At the DFT-PBE level, monoclinic Sc₅AlN₆ in C2/m (+2% (001) biaxial strain, out-of-plane dimension fixed) shows a mean nearest-neighbour (NN) spacing of 2.201 angstrom, a min. Sc–1NN distance of 2.207 angstrom and a first-shell Sc bond distance (max.) of 2.325 angstrom.

According to DFT-PBEsol, Ca2ZrPtO6 in C2/m (on the lattice of Ca2TiPtO6) has a mean nearest-neighbour (NN) spacing of 2.066 angstrom and an avg. NN distance at the Zr site (6 neighbors) of 2.064 angstrom.

According to DFT-r2SCAN, monoclinic Na₆ZnGe₂ in C2/m (same cell size and shape as Na₆ZnSn₂) has a mean nearest-neighbour (NN) spacing of 2.882 angstrom and an average Ge-site bond length (first coordination sphere) of 2.422 angstrom.

At the DFT-r2SCAN level, tetragonal ThRu₂Ge₂ in I4/mmm (uniaxially strained by +1.6% along [110], zero transverse strain) shows a mean nearest-neighbour (NN) spacing of 2.622 angstrom, a min. Ge–1NN distance of 2.455 angstrom and a first-shell Ge bond distance (max.) of 2.628 angstrom.

At the DFT-r2SCAN level, hexagonal TiMoN₂ in P6̄ (uniaxially strained by +2% along [112̄0], zero transverse strain) shows a mean nearest-neighbour (NN) spacing of 2.019 angstrom, a min. Ti–1NN distance of 1.961 angstrom and a first-shell Ti bond distance (max.) of 2.150 angstrom.

At the DFT-PBEsol level, cubic Mo₃Si in Pm3̄n (same cell size and shape as Cr₃Si) shows a mean nearest-neighbour (NN) spacing of 2.298 angstrom and an avg. NN distance at the Mo site (14 neighbors) of 2.594 angstrom.

According to DFT-PBEsol, a sheet of VTe2 has a mean nearest-neighbour (NN) spacing of 2.666 angstrom, a distance between the outermost atomic planes of 3.485 angstrom, a unit cell dimension a of 3.495 angstrom and an avg. NN distance at the Te site (3 neighbors) of 2.666 angstrom.

At the DFT-PBE level, rhombohedral ZnSnO₃ in R3c (uniaxially strained by +1.5% along [0001], zero transverse strain) shows a mean nearest-neighbour (NN) spacing of 2.040 angstrom, a min. Zn–1NN distance of 2.030 angstrom and a first-shell Zn bond distance (max.) of 2.030 angstrom.